DFT results

Calculations on Li2TaNbO6 (R-3) with DFT (PBE) yield a calculated Eg^dir of 2.947 eV.
Calculations on Bi2GaInO6 (#187) (fixed Lu2InGaO6 cell) with HSE06@PBE yield a calculated Eg^dir of 3.199 eV.
With DFT (PBE), we obtain for Br12PtRb4Ti (#164) a calculated Eg^dir of 1.367 eV.
Calculations on GaN4Sc2Y (#139) with hybrid DFT (HSE06) yield a calculated Eg^dir of 1.543 eV.
Calculations on Mo2SSeTe2 (#156) with HSE06@PBE yield a calculated Eg^dir of 0.988 eV.
With DFT (PBEsol), we obtain for LiLu4InS8 (F-43m) (remark: doubtful) a calculated Eg^dir of 0.662 eV.
Calculations on Cl5Li2Lu (#87) (-2.25% strain along [110], no Poisson relaxation) with DFT-LDA yield a calculated Eg^dir of 4.628 eV.
With GW (G0W0@PBE), we obtain for AlInN2 (#166) a calculated Eg^dir of 3.284 eV. Experimentally, Al0.5In0.5N (alloy, wurtzite, P63mc) has an optical gap of 2.56 eV (film, sputtered on sapphire, degenerate n-type 10^20-10^21 cm-3, Burstein-Moss shifted).